| Formula | Space group | Case | Theory | Remark | Result | experiment |
|---|---|---|---|---|---|---|
| rhombohedral TiTaC₂ | #166 | (10-10) facet, 3.6 Å film | PBE | doubtful: it includes the strain energy of another functional's geometry | surface energy 3.03 J/m2 | - |
| rock-salt RbF | Fm-3m | (001) surface, 16.8 Å film | PBEsol+D3(BJ) | - | ionization energy 5.41 eV | - |
| monoclinic Sc₆AlInN₈ | #6 | - | LDA | - | hole mass (harmonic mean over directions) 0.605 m_e | - |
| monoclinic Al₂Ge₂O₇ | #15 | (001) facet, 13.7 Å film | PBE | - | calculated smallest direct gap 3.443 eV | - |
| tetragonal MgZnO₂ | #123 | - | rigid-ion Morse (force field) | - | elastic Debye temperature 695.5 K | - |
| cubic yttrium platinum bismuthide (YPtBi) | #216 | (110) facet, 4.8 Å film | PBE | - | surface energy 0.93 J/m2 | - |
| hexagonal LaThIr₆B₄ | #191 | - | r2SCAN | - | volume 13.9 Å³/atom | - |
| Nb4SiGe2Sn3 | Imm2 | - | RPBE | - | density of states within about 0.4 eV of the Fermi level 0.668 states/eV per atom | - |
| rhombohedral BiSbSe₃ | #160 | - | MS2 | doubtful: the gap is so narrow that the bands may be crossed or inverted | calculated smallest direct gap 0.024 eV | - |
| magnesium telluride (MgTe) | - | thin (110)-oriented layer, about 12 Å thick | PBEsol | - | lattice constant a 4.176 Å; lattice constant b 5.906 Å; mean distance to the nearest neighbour 2.828 Å; height between the outermost atoms 10.84 Å | - |
| rhombohedral CoCu | #166 | - | PBE+rVV10L | - | density of states within about 0.2 eV of the Fermi level 0.935 states/eV per atom; mean Fermi velocity 3.530 10⁵ m/s; spin polarisation near the Fermi level -63.94 %; largest spin moment on one atom 1.611 μB | - |
| wurtzite AlP | P63mc | (11-20) surface, 11.6 Å film | PBE+D3 | - | ionization energy 5.66 eV | - |
| tetragonal ZrLi | #129 | (100) facet, 4.5 Å film | PBE | doubtful: it includes the strain energy of another functional's geometry | surface energy 1.21 J/m2 | - |
| tetragonal CaMnSn | #129 | (100) facet, 4.4 Å film | r2SCAN | not the ground state; doubtful: it includes the strain energy of another functional's geometry | surface energy 0.89 J/m2 | - |
| monoclinic Mg₃CdO₄ | #12 | (010) facet, 7.7 Å film | PBEsol | - | calculated smallest direct gap 0.772 eV | - |
| NaCrF4 | P2/m | - | HSEsol | - | net moment 0.50 μB/atom | - |
| rhombohedral InGaS₃ | #161 | (11-20) facet, 12.7 Å film | HSE06@PBE | - | ionization energy 7.30 eV | - |
| orthorhombic lead(II) bromide (PbBr₂) | #62 | ultrathin sheet, 1 layer | r2SCAN+rVV10 | - | ionization energy 7.26 eV | - |
| tetragonal copper(II) oxide (CuO) | #131 | - | r2SCAN | doubtful: it includes the strain energy of another functional's geometry | energy of formation -0.71 eV/atom | CuO (monoclinic, C2/c): formation enthalpy -155.2 kJ/mol (298 K) |
| trigonal InGaAlAs₃ | #156 | (11-20) facet, 4.1 Å film | HSE06@PBE | - | electron affinity 3.38 eV | - |
| hexagonal TiMoSi₂ | #187 | (010) facet, 8.8 Å film | PBE | - | calculated band gap 0.00 eV | - |
| Te7Se2 | P1 | - | PBE | - | energy of formation 0.00 eV/atom | - |
| rutile-type ZrO2 | P42/mnm | Bi substituting for Zr, 1 in 8 | r2SCAN+D3(BJ)-ATM | doubtful | net spin moment of the cell 0.499 μB; largest spin moment on one atom 0.065 μB | - |
| rhombohedral CdCuSe₂ | #160 | - | PBE | - | density of states within about 0.2 eV of the Fermi level 0.560 states/eV per atom; mean Fermi velocity 4.114 10⁵ m/s | - |